Computed values

formula & space group & functional & lowest ω_opt(Γ) (< 0 if imaginary) [cm⁻¹] \\
\hline
Zr6Nb & R-3 & PBEsol & 53.42 \\
Nb4Mn & I4/m & PET-MAD-S 1.6 (machine-learned potential) & 137.9 \\